DFT results

Compound, Space group, System, Theory, Remark, Result
H2(ads) on Ru(10-15), -, -, RPBE//rev-vdW-DF2, the same calculation in rev-vdW-DF2 missed its lab check, adsorption energy (negative if bound) -0.41 eV
a (100) superlattice of rutile TiO2 and HfO2, -, "2 and 1 cation planes in turn, stress-free, space group Pnn2, the ideal rutile cell's axes", PBEsol on r2SCAN+rVV10 geometries, not checked against measurements; the rutile cell can't hold a distortion that may lower it, mean Born effective charge of Ti along a 5.59 e; mean Born effective charge of Ti along b 5.91 e; mean Born effective charge of Ti along c 6.72 e; mean Born effective charge of Hf along a 6.50 e; mean Born effective charge of Hf along b 5.97 e; mean Born effective charge of Hf along c 6.18 e
single-layer α-In2Se3, -, "-1% in-plane biaxial strain, relaxed starting from a polar phase, metal coordination number 4 in the lower sublayer and 6 in the upper", HSE06 on r2SCAN+rVV10 geometries, not checked against measurements; another form is lower than the polar one, theoretical band gap 1.59 eV
gas-phase reaction Hf(CH3O)3Cp + Si(NH2)4 → Hf(NHSi(NH2)3)(CH3O)2Cp + CH3OH, -, second reactant: a molecular model of an amino group; surface modeled: silicon nitride, transition-state theory with Eckart tunneling on PBE0-D3(BJ)//ωB97X-D3(BJ), "not checked against measurements; another of the model's groups binds in the highest saddle, which may lie too low; overstated, as the saddle lies below the reactants", "log10 of the rate constant in cm³ molecule⁻¹ s⁻¹ (100 °C, high-pressure limit) -17.4; log10 of the rate constant in cm³ molecule⁻¹ s⁻¹ (200 °C, high-pressure limit) -17.3; log10 of the rate constant in cm³ molecule⁻¹ s⁻¹ (300 °C, high-pressure limit) -17.2; log10 of the rate constant in cm³ molecule⁻¹ s⁻¹ (400 °C, high-pressure limit) -17.0"
clean (111) facet of Cu, -, "reaction [C5H4N]* + Hf(NEtMe)4 → NEtMe* + [C5H4N]Hf(NEtMe)3* (Hf(NEtMe)4 = tetrakis(ethylmethylamido)hafnium) at a full inhibitor layer of pyridine (bound by pyridine → C5H4N* + ½ H2; 4.7 per nm²), 1.48 nm² supercell, gas pressure 10 Pa", transition-state theory on optB88-vdW//r2SCAN+rVV10, "not checked against measurements; a surface atom is drawn up, over an unknown barrier; from a constrained structure, not a true saddle; with estimated vibrations", log10 of the rate constant of the reaction from the adsorbed state in s⁻¹ (250 °C) -21.0
"surface-fluorinated α-Al2O3(0001), 10.2 F nm⁻²", -, "ligand transfer F* + SiCl2(CH3)2 → Cl* + SiFCl(CH3)2, which hands Cl to a top Al atom (originally bonded to 2 O and 2 F), 1.37 nm² surface cell", transition-state theory on ωB97M-V//r2SCAN+rVV10, r2SCAN+rVV10 missed its lab check on barriers; the starting site has a lower form, "log10 of the rate of crossing the barrier in s⁻¹ (from the gas at 1 Torr, per free site, 150 °C) 1.7; log10 of the rate of crossing the barrier in s⁻¹ (from the gas at 1 Torr, per free site, 250 °C) 1.5; log10 of the rate of crossing the barrier in s⁻¹ (from the gas at 1 Torr, per free site, 350 °C) 1.4; log10 of the rate constant of crossing the barrier in s⁻¹ (from the adsorbed state, 150 °C) 6.2; log10 of the rate constant of crossing the barrier in s⁻¹ (from the adsorbed state, 250 °C) 7.4; log10 of the rate constant of crossing the barrier in s⁻¹ (from the adsorbed state, 350 °C) 8.2"
pseudomorphic V on bare TiN(100), -, -, PBEsol, the same calculation in r2SCAN+rVV10 missed its lab check on wetting, "energy per atom to add monolayer 1 from the unstrained bulk metal (negative if it wets) 1.16 eV; energy per atom to add monolayer 2 from the unstrained bulk metal -0.52 eV; energy per atom to add monolayer 3 from the unstrained bulk metal -0.23 eV; change in surface energy from the first monolayer, against the bulk metal 2.09 J/m²"
non-crystalline In-Zn oxide of metal composition In:Zn = 1:5, -, "O atom (bonded to 1 In and 3 Zn; 2.61 Å from the defect) at interstitial H (charge -1; as H on metal; nearest metals Zn at 1.6 Å, In at 2.1 Å, Zn at 2.6 Å, Zn at 3.2 Å and Zn at 3.2 Å)", r²SCAN, "not checked against measurements; a learned potential made the glass; usually not the lowest form at this charge; without the cell's charged background, about 0.2 eV higher per unit of positive charge; with the core hole its sign may differ", initial-state O 1s binding-energy shift (relative to its element's mean in the defect-free film) 0.01 eV; initial-state O 1s binding-energy shift (relative to the same atom without the defect) -0.29 eV
C6* chain formation from the C6* ring on silicon-terminated TaSi2(10-12), -, "chain-C6: a chain of bare carbon atoms, ring-C6: a ring of bare carbon atoms", harmonic transition-state theory on rev-vdW-DF2, this method missed its lab check on barriers; the surface itself rearranges, log10 of the forward rate constant in s⁻¹ (200 °C) 7.2; log10 of the forward rate constant in s⁻¹ (300 °C) 8.3; log10 of the forward rate constant in s⁻¹ (400 °C) 9.1; log10 of the backward rate constant in s⁻¹ (300 °C) -0.6
O substituting for N at the 180° domain wall on (21-30) in wurtzite GaN, -, "IDB* model, kink interval 2½ cells, step mechanism: kink motion, charge: +1, wall area per defect: 87 Å²", r2SCAN+rVV10, -, shortest bond of O (at its best place at the wall) 1.98 Å; Bader charge of O (at its best place at the wall) -1.36 e; shortest bond of O (in its preferred domain) 2.02 Å; Bader charge of O (in its preferred domain) -1.35 e
ZrO2 in the tetragonal P42/nmc phase with 6.25% titanium substitution on the cation sublattice, -, "coherent with the (001) plane of the polar phase at -3% biaxial strain, in its own most stable orientation, one SQS supercell (Zr30Ti2O64)", r2SCAN+rVV10, -, density 6.087 g/cm³; effective polar phonon frequency 236 cm-1
clean (110) facet of Mo, -, "reaction MoO2Cl2 → MoO2Cl* + Cl* at a full inhibitor layer of (diethylamino)trimethylsilane (bound by SiMe3(NEt2) → C4H10N* + SiC3H9*; 1.3 per nm²), 1.54 nm² supercell, gas pressure 10 Pa", transition-state theory on rev-vdW-DF2//r2SCAN+rVV10, "not checked against measurements; a lower path may exist; from a constrained structure, not a true saddle; the inhibitors move aside, over an unknown barrier; the top may be a constrained point on the way into the layer; with estimated vibrations", Arrhenius activation energy of the reaction from the adsorbed state (400 °C) 0.75 eV; log10 of the rate constant of the reaction from the adsorbed state in s⁻¹ (400 °C) 8.3; log10 of the reverse rate constant in s⁻¹ (400 °C) -13.5; log10 of the reaction probability per collision (400 °C) -3.3
β-Ga2O3, -, "Si substituting for Ga, Wyckoff letter i, multiplicity 4, first shell of 4 O, mean neighbour distance 1.85 Å, atoms exchanged with the pure elements", r2SCAN with HSE06 band edges, not checked against measurements, formation energy with Fermi level in mid gap -3.27 eV; most stable charge with Fermi level in mid gap 1 e
gas-phase reaction Sc(iBu)3 → ScH(iBu)2 + Me2C=CH2, -, -, ωB97M-V//PBE0-D3(BJ), not checked against measurements, reaction enthalpy at 298 K 103.0 kJ/mol; Gibbs energy of reaction at 298 K and 1 bar 53 kJ/mol; Gibbs energy of reaction at 500 K and 1 bar 15 kJ/mol; Gibbs energy of reaction at 700 K and 1 bar -22 kJ/mol
"Cl-transfer step from adsorbed AlCl₃ to the W(110) surface, AlCl₃* → AlCl₂* + Cl*", -, -, RPBE//rev-vdW-DF2, it probably has a faster way to split, activation barrier from the adsorbed reactant 0.16 eV; energy of the transition state relative to the gas-phase reactant -1.26 eV
Si, "Fd-3m, no. 227", "substitutional As on the Si site at the Lomer dislocation core, Burgers vector 1/2⟨110⟩, line along ⟨110⟩, glide plane (001), core structure: 5/7 ring, one defect per 15.4 Å of line", r²SCAN, the crystal between the cell's cores is strongly sheared, "distance from As to its nearest atom (at the core, charge +1) 2.32 Å; Löwdin charge of As (at the core, charge +1) 0.06 e; distance of its best site from the core's centre (charge +1) 4.0 Å; excess Voronoi volume of its best site in the clean core (charge +1) -10.9 %"
3-atom Ta cluster on a free-standing MoS2 monolayer with 1/16 of the top-layer S atoms removed, -, "lowest-energy structure found, unreacted with the surface", r2SCAN+rVV10, this method missed its lab check; each separated part has a vacancy of its own; rests on an intact structure that is metastable against reacting with the surface; the flat form isn't level, binding energy per atom against isolated adatoms (positive if bound) -0.48 eV; energy to detach one atom as an isolated adatom -0.42 eV
"slab model of the tetragonal HfO2 (101) surface (P42/nmc, free-standing, 6 cation layers)", -, "indexed on a 3.6 × 3.6 × 5.2 Å cell, bare, doped with 1 Al for Hf and 1 F for O per 45 Å² cell, dopants in the outermost cation layer", r2SCAN+rVV10, not checked against measurements; the doped film is only metastable, mean effective coordination number of Al 4.7; mean bond length of Al 1.852 Å; mean Bader charge of Al 2.50 e; mean number of cations bound to F 1; mean bond length of F 2.000 Å; mean Bader charge of F -0.76 e
an O vacancy near the interface of amorphous SiO2 on amorphous InGaZnO4 (model 2), -, "2.9 Å into the amorphous SiO2 from interface 1, at a site bonded to 2 Si", TASK, one site in one model; includes a wider rearrangement of the stack; the carrier is trapped on other atoms nearby; not converged with the cell's size; the same calculation in HSE06 missed its lab check, transition level above valence band of amorphous InGaZnO4 (+2/0) 1.49 eV
(10-14) CoCl2 surface, -, "reaction Co(Me2amd)* + Cl* → Co vacancy + CoCl(Me2amd)(g) (Me2amd = N,N'-dimethylacetamidinate) at a top Co atom (originally bonded to 5 Cl), 1.49 nm² surface cell", HSE06-D3(BJ)//r2SCAN+rVV10, not checked against measurements; another spin state is close in energy, desorption energy of the etch product 2.87 eV
bare Ir(111) facet, -, "reaction Pt(MeCp)Me3 → C9H15Pt* + H* (dissociative adsorption), 1.02 nm² surface cell", RPBE//r2SCAN+rVV10, r2SCAN+rVV10 missed its lab check on barriers, activation barrier (from the adsorbed state) 1.07 eV; transition-state energy (relative to the separated reactants) 1.52 eV; reverse barrier 0.89 eV; overall barrier (largest rise from any state to a later one) 1.52 eV
phosphosilicate glass with one P to eight Si (modelled as Si32P4O74), -, "one H2O molecule, at one cell's lowest site, centred 2.53 Å from the nearest atom of the undisturbed glass, closest contact H to O 1.72 Å", PBE0-D3(BJ) on r2SCAN+rVV10 geometries, not checked against measurements; the glass is a bond-switching model, "solution energy (from the free gas, negative if bound) -0.58 eV"
pair of neutral Rh and Pb atoms in vacuum, -, "b = 0 trajectory on the lowest electronic state found, as a function of relative translational energy", scalar-relativistic MP2, "not checked against measurements; lacks spin-orbit coupling, which matters here", distance of closest approach (at 30 eV) 1.517 Å; distance of closest approach (at 100 eV) 1.259 Å; distance of closest approach (at 300 eV) 1.005 Å
gaseous Si(GeH3)(OMe)3⁻, -, "doublet, anion of: (germyl)trimethoxysilane", ωB97X-D3(BJ), the ion is at best metastable, Hirshfeld charge on the Si atom 0.26 e; Hirshfeld charge on the germyl ligand -0.45 e; least positive Hirshfeld charge on one methoxo ligand -0.30 e; most positive Hirshfeld charge on one methoxo ligand -0.25 e; Hirshfeld spin population on the Si atom 0.39; Hirshfeld spin population on the germyl ligand 0.42
"H at an asymmetric GB (Σ75, 52.2°, (3 -4 0)/(2 -11 10)) in NiAl (CsCl prototype)", -, "lowest-energy configuration found, 3.25 solute atoms/nm²", r²SCAN, not checked against measurements, segregation energy from its most stable site in bulk NiAl (negative if bound) (mean per solute atom) -0.63 eV
OH-terminated amorphous SiO2 (4.1 OH nm⁻²), -, "Si atom (in SiH2; bonded to 2 H, and to 2 O of the surface) of the adsorbed product of the step O-H* + O-SiH2I* → (O)2SiH2* + HI (earlier: SiH2I2 binds at O-H and loses I as HI), surface coverage 0.69 nm⁻²", HSE06 ΔSCF on r2SCAN+rVV10 geometries, "not checked against measurements; one small patch, and a learned potential made the glass; the surface is metastable, as it has a lower form; the product may have lower forms", core-level Si 2p3/2 binding-energy shift (relative to Si bonded to 2 H and 2 I in gaseous SiH2I2) 0.19 eV
4H-SiC, -, "complex of O at an interstitial site and O at an interstitial site, most stable geometry for each charge state", HSE06, not checked against measurements, "relaxation volume (charge 0) 16.1 Å³; slope of the formation energy with tensile biaxial strain in the (001) plane (charge 0) -369 meV/%; slope of the formation energy with tensile strain under uniaxial stress along [100] (charge 0, minimum over orientations) -171 meV/%; slope of the formation energy with tensile strain under uniaxial stress along [100] (charge 0, maximum over orientations) -96 meV/%"
graphene-supported single W adatom, -, -, r2SCAN+rVV10, functionals disagree on its spin, distance to the nearest C atom (at its lowest site) 2.41 Å; height above the clean surface's outermost atom (at its lowest site) 2.38 Å; Bader charge (at its lowest site) 0.36 e; magnitude of its Hirshfeld spin moment (at its lowest site) 5.06 μB
CoSi2, "Fm-3m, no. 225", Ge substituting for Co, PBEsol, not checked against measurements, "formation energy relative to that of Ge's most stable site (extreme Co-rich limit, where a native defect costs no energy) 1.08 eV; formation energy relative to that of Ge's most stable site (extreme Si-rich limit, where a native defect costs no energy) 0.00 eV; formation energy relative to that of Ge's most stable site (chemical potentials midway between their two extremes) 0.44 eV"
a free-standing (111) film of 4 cation layers cut from polar orthorhombic (Pca21) ZrO2, -, "polar axis c, 1×2 cell, with 1 × (O²⁻ added on the positive face and O²⁻ taken off on the negative face) per 92 Å² cell", one-shot HSE06 on r2SCAN+rVV10 orbitals and geometries, this method missed its lab check; the k-mesh can miss a band edge, "ionisation energy (from the bulk band edge, polarization's positive face) 8.11 eV; ionisation energy (from the bulk band edge, polarization's negative face) 7.88 eV"
titanium vacancy on the (001)-oriented surface of C49-structured TiSi2 terminated by both Si and Ti atoms, -, unreconstructed, r2SCAN + transition-state theory with r2SCAN vibrations, this method missed its lab check on pure metals' adatoms; a lower path may exist; a lower form of the defect may exist; may not be converged with the cell's size; uses lower magnetic states in which it wasn't relaxed; this ideal face wouldn't be stable in equilibrium, "log10 of the surface mass-transport diffusivity δD in cm³/s at 100 °C (along [100], stoichiometric crystal) -46.6; log10 of the surface mass-transport diffusivity δD in cm³/s at 300 °C (along [100], stoichiometric crystal) -33.0; log10 of the surface mass-transport diffusivity δD in cm³/s at 400 °C (along [100], stoichiometric crystal) -29.2"
gaseous MoEtCl3, -, name: trichloro(ethyl)molybdenum, binary-encounter-Bethe (BEB) theory on Hartree-Fock orbitals with an ωB97M-V threshold, not checked against measurements; Hartree-Fock's electronic state may differ from DFT's, "electron-impact ionization rate coefficient (Maxwellian electrons, kT = 2 eV) 4.1e-16 m³/s; electron-impact ionization rate coefficient (Maxwellian electrons, kT = 3 eV) 3.3e-15 m³/s; electron-impact ionization rate coefficient (Maxwellian electrons, kT = 5 eV) 2.3e-14 m³/s; electron-impact ionization rate coefficient (Maxwellian electrons, kT = 10 eV) 1.3e-13 m³/s"